DFT results

| Formula | Symmetry | Method | Magnetic moment [μB per atom] |
|---|---|---|---|
| La2AlO4 | P21/c, No. 14 | r2SCAN | 0.00 |